monoclinic Ba2ThPuS6 in P21/c, monoclinic; r2SCAN+rVV10; formation energy from the elements: -2.24 eV/atom